First-principles data

Compound & Space group & Functional & Result \\
\hline
Mg24Zn4CrV3O32 & C2/m & r²SCAN+U & ΔH$_f$ -2.73 eV/atom \\
Bi$_{23}$MoAs$_7$Te$_{24}$Se & Cm & DFT-HSE06 & theoretical band gap 0.00 eV \\